First-principles data

Within RPBE//rev-vdW-DF2, the reaction Ir(Me-amd)(CO)2(g) + 1/2 H2O2(g) → Ir(s) + CH3NC(CH3)NCH2(g) + 2 CO(g) + H2O(g) (Me-amd: N,N'-dimethylacetamidinate) (remark: this method missed its lab check, putting depositions too far uphill) is found to have a ΔE<sub>elec</sub> of reaction of 0.79 eV, a reaction free energy at 200 °C with each gas at 1 bar of -1.10 eV, a reaction free energy at 300 °C with each gas at 1 bar of -1.45 eV and a reaction free energy at 400 °C with each gas at 1 bar of -1.79 eV.
Within r2SCAN+rVV10//rev-vdW-DF2, the reaction Rh(acac)(CO)2(g) + 49/4 O3(g) → Rh(s) + 7 CO2(g) + 5/4 H2(g) + 49/4 O2(g) + 9/4 H2O(g) (acac: acetylacetonate) (remark: this method missed its lab check, putting depositions too far uphill) is found to have a ΔE<sub>elec</sub> of reaction of -47.24 eV, a reaction free energy at 200 °C with each gas at 1 bar of -53.46 eV, a reaction free energy at 300 °C with each gas at 1 bar of -54.74 eV and a reaction free energy at 400 °C with each gas at 1 bar of -56.00 eV.